formula & space group & theory & computed band gap [eV] \\
\hline
SnS8F2 & P1 & HSE06 hybrid DFT & 3.21 \\